Calculated properties

transition-state theory on rev-vdW-DF2//r2SCAN+rVV10 (no better than guessing on published processes) predicts that the initial uptake of HfCl4 after the inhibitor bis(dimethylamino)dimethylsilane (100 Pa; a full layer wherever it stays) on bare W(110) vs. amorphous Si3N4, NH2 and NH densities 4.3 and 4.3 nm⁻² (gas-phase precursor at a pressure of 10 Pa) (remark: this method missed its lab check on sticking probabilities; first steps on ideal surfaces, not a film's selectivity; one patch of a glass that a learned potential made; the limits are for a further step that takes 1 s or no time; the slab has a lower form; this approach missed its lab check on selectivity; uptake on Si3N4 may be too high; uptake on W(110) is rough) has a lower bound on the orders of magnitude by which uptake is faster on W(110) than on Si3N4 at 150 °C of -8.0, a lower bound on the orders of magnitude by which uptake is faster on W(110) than on Si3N4 at 250 °C of -9.9, a lower bound on the orders of magnitude by which uptake is faster on W(110) than on Si3N4 at 350 °C of -11.2, an upper bound on log10 of the uptake-rate ratio, W(110) to Si3N4, at 150 °C of -4.8, an upper bound on log10 of the uptake-rate ratio, W(110) to Si3N4, at 250 °C of -4.7 and an upper bound on log10 of the uptake-rate ratio, W(110) to Si3N4, at 350 °C of -4.6.